Simulation summary

Compound & Symmetry & Case & Method & Remark & Surface energy [J/m2] \\
\hline
SrZn3 & #59 & (100) slab, d_slab = 10.7 Å & DFT (LDA) & doubtful: it includes the strain energy of another functional's geometry & 1.0 \\
BaAgF6 & #12 & (010) slab, d_slab = 7.7 Å & DFT-PBEsol & - & 0.1 \\
ZrCuSn & #187 & (11-20) slab, d_slab = 8.8 Å & hybrid DFT (HSE06) & doubtful: it includes the strain energy of another functional's geometry & 1.5 \\
CaPdIn2 & #63 & (001) slab, d_slab = 3.9 Å & vdW-DF2 & doubtful: it includes the strain energy of another functional's geometry & 0.7 \\